Simulation summary

Calculations on P-3m1 TiSe2(0001) on Fd-3m Bi2Ru2O7(111) with r2SCAN+rVV10 yield a work of separation of 0.853 J/m², a shortest nearest-neighbour distance across the interface of 2.72 Å and a work function difference (film minus the substrate) of 1.88 eV.

Calculations on the interface between Cr(110) and corundum-structured Al2O3(0001) with r2SCAN+rVV10 (remark: this method failed a lab check: a work of adhesion's change between two substrates) yield a work of separation of 1.47 J/m², a metal–substrate work of adhesion W_a (not exceeding 2σ_metal) of 1.47 J/m² and a contact angle (CA) of 122 degrees. In the lab, Cr on Al2O3 shows a work of adhesion of 2.02 J/m² (single crystal, (0001) face, liquid metal).

With r2SCAN+rVV10, we obtain for Pnma CaSnO3(001) on I-42d CuInSe2(110) a work of separation of 1.19 J/m², a shortest nearest-neighbour distance across the interface of 2.11 Å and an interfacial dipole of -0.779 eV.

Calculations on tetragonal SnO2(100) covered by rock-salt CdO(100), lattice match 3 with r2SCAN+rVV10 yield a work of separation of 1.26 J/m², a shortest nearest-neighbour distance across the interface of 2.10 Å and an interfacial dipole of -2.09 eV.